Computed values

initially bare α-Al2O3(1-102), after adsorbing 6.6 HBr per nm², 1.22 nm² cell / r2SCAN+rVV10 (remark: a rebuilt layer, which a real surface needn't reach; from a provisional projection) / mean Br-Al ICOHP for added Br bonded to 1 Al: -5.84 eV / mean Br-Al bond order (ICOBI) for added Br bonded to 1 Al: 0.74